Crystal & Space group & Case & Functional & Remark & Result \\
\hline
LaPdSb & #194 & r2SCAN structure & r2SCAN + Boltzmann transport with a constant relaxation time & this method missed its lab check on Hall coefficients for a constant mean free path; without dispersion, so weakly bound layers or chains may lie too far apart; its Fermi surface is small, so slight doping could change this greatly; so anisotropic that a polycrystal's value can lie far from the mean & ordinary Hall coefficient for B ∥ a and ω$_{cτ}$ ≪ 1 at 295 K (R$_H$ < 0 for electrons) 227 ×10⁻¹⁰ m³/C; initial slope dρ_H/dB of the ordinary Hall resistivity at 295 K for B ∥ c (negative if electron-like) 253 ×10⁻¹⁰ m³/C; directionally averaged low-field Hall coefficient R$_0$ at T = 295 K 236 ×10⁻¹⁰ m³/C \\
the gas-phase dissociative electron attachment e⁻ + MoCp(allyl)(CO)2 → Mo(allyl)(CO)2 + Cp⁻ & - & - & r2SCAN-D4//ωB97X-D3(BJ) & not checked against measurements; a ground state's spin is unsure & thermochemical onset at 0 K 2.90 eV \\
Si vacancy near the SiO$_2$/4H-SiC interface, with SiO$_2$ on both polar faces & - & 0.7 Å into the 4H-SiC from interface 1, the Si face, (0001), of 4H-SiC against SiO2, at a site bonded to 3 C + 1 O & r²SCAN & one site in one model; the defect moves or rebonds away from this site; includes a wider rearrangement of the stack; its rebonding leaves an atom further out short of a bond; a broken-symmetry spin state; the same calculation in HSE06 missed its lab check & effective correlation energy U for defect charge q = 0 -0.24 eV \\
amorphous InGaO_x (In/Ga = 1/1) & - & O atom (bonded to 2 In and 1 Ga; 1.97 Å from the defect) at interstitial H (charge -1; as a hydroxyl; nearest metals In at 2.7 Å, In at 2.7 Å, Ga at 2.9 Å, In at 3.0 Å and In at 3.0 Å) & r²SCAN & not checked against measurements; a learned potential made the glass; metals trap two of the electrons, and in HSE06 such forms are almost never as stable as charge +1; without the cell's charged background, about 0.2 eV higher per unit of positive charge; with the core hole its sign may differ & initial-state O 1s core-level binding energy shift relative to the O average in the defect-free film -0.20 eV; initial-state chemical shift of the O 1s XPS binding energy from the same atom's defect-free value 0.24 eV \\
perovskite-type SrTiO$_3$ in which lanthanum replaces 1 of the strontium atoms and aluminum replaces 1 of the titanium atoms in 4 formula units & - & lowest arrangement found, (110) film at +2% biaxial strain, space group P1, pseudocubic axes a ≤ b, single domain at 0 K and fixed strain & r2SCAN+rVV10 with PBEsol's Born charges and ε∞ & this method missed its lab check; functionals disagree on how polar it is; for one orientation of the dopants; the cell is polar, so this may be a frozen ferroelectric's response; omits the quantum motion that keeps real SrTiO3 non-polar & average static dielectric constant 142; out-of-plane static κ 98.5; ε$_s$ along a 150; static relative permittivity along the b axis 144; static dielectric constant along c 131 \\
clean monoclinic WO$_3$(001) & - & ordered monolayer of the phosphonic acid C8H19O3P (R-PO(OH)2 → RPO3H* + H*, R = octyl, H* on a surface anion), 1.84 molecules per nm², 1 per cell & optB88-vdW on rev-vdW-DF2 geometries & this kind of calculation missed its lab check; such changes were mostly too negative; protons moved, so the layer isn't quite the equation's product & work function shift ΔΦ on coating (vacuum-level step, excluding band bending) -1.26 eV \\
B at a subsurface interstitial site of Si-terminated C54-TiSi$_2$(111) & - & axes a < b < c, 1.5 B atoms/nm², most stable site 2.15 to 4.3 Å deep & RPBE on rescaled rev-vdW-DF2 geometries & the same calculation in rev-vdW-DF2 missed its lab check on pure metals; the clean surface is partly reconstructed & energy of absorption per B atom from BH$_3$ gas with release of 3/2 H$_2$ gas (negative if exothermic) 0.04 eV; relative energy vs. surface B 0.54 eV \\
a-SiO$_2$ (4.1 OH/nm²) & - & C atom (bonded to 3 H and In; C-In 2.16 Å) of intact adsorbed InMe3, coverage 0.69 per nm² & PBEsol ΔSCF on r2SCAN+rVV10 geometries & not checked against measurements; one small patch, and a learned potential made the glass; the surface is metastable, as it has a lower form & C 1s core-electron binding energy shift (ΔCEBE) from C attached to 3 H and one In in gaseous Me3In -0.74 eV \\